First-principles data

| formula | space group | case | method | density of states within about 0.2 eV of the Fermi level [states/eV per atom] |
|---|---|---|---|---|
| TiS | P63/mmc | (10-10) surface, 11.3 Å film | r2SCAN | 0.825 |
| PdPtTe$_{2}$(001) | C2/m | 20.3 Å thick | PBE | 0.555 |